formula  case  theory  result
[SbCl₂(OH)(H₂O)] in water  seesaw, singlet  ωB97M-V/SMD//B3LYP-D4 with no outer waters  intrinsic atomic orbital charge on Sb 1.43 e; mean intrinsic atomic orbital charge per Cl ligand -0.51 e; intrinsic atomic orbital charge on the water ligand 0.11 e; intrinsic atomic orbital charge on the hydroxide ligand -0.51 e; intrinsic atomic orbital charge on the most positive H 0.429 e
[Sb(C₆H₆O₇)(OH)] in water  distorted seesaw, singlet, ligand bound by 1 alcohol O and 2 carboxyl O, protonated at carboxyl O ×2; ligand, in any protonation state: citrate  ωB97M-V/SMD//B3LYP-D4 with no outer waters  intrinsic atomic orbital charge on Sb 1.68 e; intrinsic atomic orbital charge on the citrate ligand -1.14 e; intrinsic atomic orbital charge on the hydroxide ligand -0.54 e; intrinsic atomic orbital charge on the most positive H 0.433 e
[SbF₃(OH)]− in water  seesaw, singlet  ωB97M-V/SMD//B3LYP-D4 with no outer waters  intrinsic atomic orbital charge on Sb 1.71 e; mean intrinsic atomic orbital charge per F ligand -0.72 e; intrinsic atomic orbital charge on the hydroxide ligand -0.55 e; intrinsic atomic orbital charge on the most positive H 0.389 e
aqueous [Sb(C2H4NO2)(OH)2(H2O)]  roughly square pyramidal, singlet, ligand bound by 1 amine N and 1 carboxyl O; ligand, in any protonation state: glycinate  ωB97M-V/SMD//B3LYP-D4 with no outer waters  intrinsic atomic orbital charge on Sb 1.58 e; intrinsic atomic orbital charge on the glycinate ligand -0.51 e; mean intrinsic atomic orbital charge per hydroxide ligand -0.56 e; intrinsic atomic orbital charge on the water ligand 0.05 e; intrinsic atomic orbital charge on the most positive H 0.416 e
[Sb(OH)₅(H₂O)] in water  octahedral, singlet  ωB97M-V/SMD//B3LYP-D4 with no outer waters  intrinsic atomic orbital charge on Sb 2.41 e; intrinsic atomic orbital charge on the water ligand 0.19 e; mean intrinsic atomic orbital charge per hydroxide ligand -0.52 e; intrinsic atomic orbital charge on the most positive H 0.445 e
[SbF₆]− in water  octahedral, singlet  ωB97M-V/SMD//B3LYP-D4 with no outer waters  intrinsic atomic orbital charge on Sb 2.69 e; mean intrinsic atomic orbital charge per F ligand -0.62 e
aqueous [Sb(SO4)(OH)(H2O)2]  seesaw, singlet, ligand bound by 1 sulfuryl O; ligand, in any protonation state: sulfate  ωB97M-V/SMD//B3LYP-D4 with no outer waters  intrinsic atomic orbital charge on Sb 1.72 e; intrinsic atomic orbital charge on the SO4 ligand -1.49 e; mean intrinsic atomic orbital charge per water ligand 0.15 e; intrinsic atomic orbital charge on the hydroxide ligand -0.53 e; intrinsic atomic orbital charge on the most positive H 0.444 e
aqueous [Sb(OH)6]⁻  octahedral, singlet  ωB97M-V/SMD//B3LYP-D4 with no outer waters  intrinsic atomic orbital charge on Sb 2.39 e; mean intrinsic atomic orbital charge per hydroxide ligand -0.56 e; intrinsic atomic orbital charge on the most positive H 0.393 e
aqueous [SbCl₂(OH)₃]²⁻ ion  roughly square pyramidal, singlet  ωB97M-V/SMD//B3LYP-D4 with no outer waters  intrinsic atomic orbital charge on Sb 1.50 e; mean intrinsic atomic orbital charge per Cl ligand -0.85 e; mean intrinsic atomic orbital charge per hydroxide ligand -0.60 e; intrinsic atomic orbital charge on the most positive H 0.376 e